We ran PBEsol on CuAu-ordered InGaP<sub>2</sub> and found that its energy relative to the composition-weighted average of InP and GaP in their F-43m forms is 24.18 meV per atom.